compound & space group & system & functional & remark & result \\
\hline
dissociative electron capture by gaseous GaCl2(AsH3) to give GaCl(AsH3) + Cl⁻ & - & - & B2GP-PLYP-D3(BJ)//ωB97X-D3(BJ) & not checked against measurements & minimum energy thermochemically required for the reaction at 0 K -1.25 eV \\
CuAu-I ordered In0.5Ga0.5As & P-4m2, No. 115 & point defect Va_Ga, net spin 0 μB at charge -1 and 1 μB at charge -2 & r2SCAN & the spin is unsure; may be a broken-symmetry spin state; depends on the cell's size; from an extrapolated curve; such barriers missed their lab check, and real ones can be far lower & Marcus barrier height for electron trapping at the defect with charge -1 0.00 eV; Marcus activation energy for hole capture by the defect in charge state -2 0.12 eV \\
CCHCHCCHC adsorbed on Rh(111) precovered with 4.0 N per nm² & - & 1.01 nm² cell & optB88-vdW//rev-vdW-DF2 & the same calculation in rev-vdW-DF2 missed its lab check on clean surfaces; the layer rearranges into a higher form than its reference, and a lower one may exist & energy of formation from CH4(g) and H2(g) 7.22 eV; change in adsorbate binding energy from the clean surface (positive = weakened, negative = strengthened) 0.84 eV \\
CH3F* on Mo(321) & - & - & detailed balance with unit sticking on r2SCAN+rVV10//rev-vdW-DF2 & the same calculation in rev-vdW-DF2 missed its lab check on binding energies & log10(k_des/s⁻¹) at 200 °C 8.6; log10(k_des/s⁻¹) at 300 °C 9.5; log10(k_des/s⁻¹) at 400 °C 10.2 \\
alpha-quartz silicon(IV) oxide & - & point defect H_O, with the pure elements as reservoirs & HSE06 & not checked against measurements & defect formation enthalpy with the Fermi energy at midgap 5.94 eV; most stable charge state with the Fermi level at midgap 1 e; formation energy (charge +1, Fermi level at VBM) 2.03 eV; formation energy (charge 0, Fermi level at VBM) 7.01 eV; formation energy (charge -1, Fermi level at VBM) 12.27 eV \\
one Sc atom on free-standing monolayer 1H-NbS2 with one S vacancy in the upper face & - & at the transition state for passing through & rev-vdW-DF2 & - & energy required to deform the sheet 4.33 eV \\
Si(110), with one H on each top Si atom, after replacing 0.8 H per nm² by Cl & - & 1.25 nm² cell & r2SCAN+rVV10 & - & mean net atomic charge (Bader) of added Cl with 1 Si neighbors -0.78 e; average Cl–Si distance for added Cl with 1 bonded Si neighbours 2.092 Å \\
amorphous InGaZnO4 of low density (4.75 g/cm³) & - & O vacancy holding one H (charge 0; as H on metal; the missing O was bonded to 1 In, 1 Ga and 1 Zn; nearest metals In at 1.8 Å, Zn at 2.0 Å, Ga at 2.3 Å, In at 3.7 Å and Zn at 4.1 Å) & r2SCAN & not checked against measurements; a learned potential made the glass; this form is never the stable one in HSE06 & In, Ga and H hyperfine-induced ESR width (SD of the full spectrum about its centre) 451.5 mT; root-mean-square width of the entire electron spin resonance spectrum arising from indium, gallium and hydrogen hyperfine interactions (neglecting the nucleus that broadens it most) 23.8 mT; normalized participation ratio of the spin density (~170-atom cell) 0.043 \\